Simulation summary

compound & space group & system & theory & result \\
\hline
Fe$_3$Sr$_2$O$_3$Se$_2$ & Pbam, orthorhombic & neutral Fe vacancy (V$_{Fe}$), Wyckoff 2a, (x, y, z) = (0, 0, 0), Fe-rich chemical potentials & r2SCAN & defect formation energy 0.0 eV \\
CaTiTeO6 & P312 & Cr on Ti's site, in the growth that favours it most & r2SCAN with HSE06 band edges & formation energy with Fermi level at valence band top (charge +2) -2.16 eV; formation energy with Fermi level at valence band top (charge +1) -1.47 eV; formation energy with Fermi level at valence band top (charge 0) 0.08 eV; formation energy with Fermi level at valence band top (charge -1) 2.80 eV \\